Simulation summary

1. TaThC₂ (Pnma): r2SCAN maximum phonon frequency ω_max at the Gamma point (no NAC) 645 cm⁻¹, minimum optical vibrational frequency 76 cm⁻¹, root mean square phonon frequency ω_rms 358 cm⁻¹
2. LaCO (C2/m): r2SCANh calculated VBM–CBM gap 4.22 eV
3. zincblende aluminum monophosphide, start: r²SCAN: GW (G0W0@r2SCAN) calculated VBM–CBM gap 2.65 eV; vs experiment: band gap = 2.42 eV (zincblende, 300 K, indirect)
4. AlMgCa (Cmcm): r2SCAN ratio of the second-largest to the largest principal plasma energy 0.71, integrated solar absorptance A_sol of an optically flat surface 30 %, luminous transmittance in daylight (10 nm film) 32 %, plasmonic quality factor −ε1/ε2 at 633 nm 0.89, R(633 nm) 70 %, reflectivity difference ΔR between polarisations at λ = 633 nm 15 points